First-principles data

Compound & Case & Method & Result \\
\hline
clean GaAs(001)-β2(2×4) & reaction SiH4(g) → SiH3* + H* (dissociative adsorption; SiH3 goes to the As atom and H to the Ga atom) at a threefold atom at the trench's edge and the dimer atom that it bears (bare Ga and bare As), 2.55 nm² supercell & r2SCAN+rVV10 & zero-point energy correction to the activation energy from the adsorbed state -0.02 eV; ΔE_ZPE of the TS with respect to the separated reactants 0.01 eV; change in zero-point energy on adsorption, before reaction 0.03 eV; ZPE correction to the reaction energy, separated reactants → product 0.03 eV \\
Si(111), with one H on each top Si atom & etch step (*Si)3Si(NH2) + HF(g) → (*Si)2SiF(NH2) + *SiH (HF breaking the Si-Si back bond), 1.15 nm² cell & r2SCAN+rVV10 & ZPE correction to the activation energy from the adsorbed state -0.15 eV; ΔE_ZPE of the transition state vs. separated reactants -0.05 eV; change in zero-point energy upon adsorption, before reaction 0.1 eV; zero-point energy correction to the reaction energy relative to the separated reactants 0.04 eV \\
Cu(100) with a terrace Cl coverage of 1.0 nm⁻² & etch step *Cu + *Cl → CuCl(g) (the Cu is an adatom, and takes Cl from the terrace), 1.01 nm² supercell & r2SCAN+rVV10 & zero-point vibrational energy correction to the activation barrier -0.01 eV; zero-point correction to the reaction energy to the separated products -0.03 eV \\
monolayer MoS2, with one top S in 16 missing & etch step HF(g) → F (on 1 Mo) + H (on 2 Mo) (HF splitting its H-F bond, starting over Mo and S), cell area 1.40 nm² & r2SCAN+rVV10 & ZPE correction to the activation energy from the adsorbed state -0.12 eV; ΔE_ZPE of the transition state vs. separated reactants -0.09 eV; change in zero-point energy upon adsorption, before reaction 0.03 eV; zero-point energy correction to the reaction energy relative to the separated reactants 0.02 eV \\